DFT results

NbTaBaO6 (Cm), uniaxially strained by -0.75% along [001] by PET-MAD-S 1.6+D3(BJ) (machine-learned potential) → V/N 15 Å³/atom
ordered Ge0.25Si0.75 (P-4m2) by GFN1-xTB (tight binding) → V/N 23 Å³/atom
K2Rb3CsAs2 (P3m1), at p = 1 GPa by GGA-PBEsol (remark: doubtful: the gap is so narrow that the bands may be crossed or inverted) → calculated band gap 0.1 eV
Cd2K2OSe2 (C2/m), +1.5% (010) biaxial strain by evGW@r2SCAN → calculated minimum direct energy gap 2.833 eV
ordered AlAs0.25Sb0.75 (Pmm2) by optB88-vdW → V/N 28 Å³/atom
SnPbS2 (P4/mmm) by GGA-PBEsol → V/N 25 Å³/atom
Ni2TiZrGe4 (P4mm), at p = 20 GPa by HISS → mean density of states in a window of roughly ±0.2 eV centred on E_F 0.342 states/eV per atom
antifluorite Li2Te, -1% (001) biaxial strain by GGA-PBEsol (remark: without LO-TO splitting) → top zone-centre optical mode 314 cm⁻¹
GaNi2Pd (P4/mmm) by GGA-PBEsol → V/N 12 Å³/atom
Al3Rh2Ir (Cmmm) by r²SCAN → EPC constant λ 0.112, electronic MFP λ_e (T = 300 K) 62.85 nm
CuCoY2C (P4/mmm) by r²SCAN → phonon-limited basal-plane resistivity at 300 K 22.12 μΩ·cm, phonon-limited electrical resistivity ρ_c at 300 K 11.11 μΩ·cm, EPC constant λ 0.251, electronic MFP λ_e (T = 300 K) 10.83 nm
GaAuPdHf (F-43m) by HSE → calculated band gap 0.0 eV
Cs2MoOBr5 (I4mm) by AM05 → hole eff. mass (directional harmonic avg.) 2.311 m0, largest single-site spin moment (m_max) 0.829 Bohr magnetons
V4Ta3Hf5 (I4mm) by r²SCAN → E_form 0.1 eV/atom
EuAgSn3 (I4mm) by r²SCAN → V/N 28 Å³/atom
Zn3Pt2Sc (P6/mmm), -0.5% (0001) biaxial strain by HSE → lowest ω_opt(Γ) (< 0 if imaginary) 36.67 cm⁻¹
Sn2Sc6SiTe3 (C2/m), at p = 2 GPa by AM05 → calculated band gap 0.0 eV
Nb2TaAsSb2 (Imm2) by GGA-PBEsol → V/N 20 Å³/atom
Zr2ScAl (Pmm2) by SevenNet-l3i5 (machine-learned potential) (remark: doubtful: it relaxed to a cell whose proportions differ from the given one's by over 8%) → Hill-averaged shear modulus G_H 21.68 GPa, Young's modulus E in the Hill approximation 58.96 GPa, Hill-averaged Poisson ratio 0.359, v_L (polycrystal) 4.529 km s⁻¹, speed of sound (shear waves, polycrystal) 2.121 km s⁻¹, Debye temperature from elastic constants 254.1 K
ZnPt2Ag (I-4m2), lattice fixed to that of RhPt2Zn by GGA-PBEsol → (ρλ)_ab 11.99 10⁻¹⁶ Ω m², ρλ along the c-axis 8.096 10⁻¹⁶ Ω m²
Sc3ZnS (Pm-3m) by PET-OMAD-S (machine-learned potential) → K_0 76 GPa
Sr2SBr2 (R-3m) by vdW-DF3-opt2 → E_form -2.4 eV/atom
Ir3RbCs2S6 (Cm) by HSE → V/N 22 Å³/atom
ZrBa2GeO6 (P4/mmm) by MS0 → electron band mass 0.32 m0
YAgGa (P63/mmc) by PET-OMAD-S (machine-learned potential) → V/N 20 Å³/atom
CsRbAu2Br2F4 (Cm) by PET-MAD-S 1.6 (machine-learned potential) (remark: without LO-TO splitting) → top zone-centre optical mode 581 cm⁻¹
WHfNa2O6 (R-3) by HISS+SOC → calculated minimum direct energy gap 4.574 eV, Hill-averaged shear modulus G_H 61.60 GPa, Young's modulus E in the Hill approximation 162.1 GPa, single-crystal elastic constant C11 273.7 GPa, single-crystal elastic constant C12 74.50 GPa, single-crystal elastic constant C13 92.45 GPa
TiHfSe2Te2 (Pm), +1.5% (100) biaxial strain by HSE06+D3(BJ) → calculated band gap 0.0 eV
In2Au3Mg (P-3m1) by GGA-PBEsol (remark: doubtful: it relaxed to a cell whose proportions differ from the given one's by over 8%) → ρλ along the c-axis 10.31 10⁻¹⁶ Ω m²
AlCuAu2 (P4/mmm), lattice fixed to that of Pt2CuAl by LDA (VWN) → mean density of states in a window of roughly ±0.2 eV centred on E_F 0.280 states/eV per atom, average Fermi velocity 10.93 10⁵ m/s
NiIrZrMg (F-43m) by HISS → V/N 16 Å³/atom
ThNa2Rb2O4 (C2/m) by r2SCAN+D4 → V/N 19 Å³/atom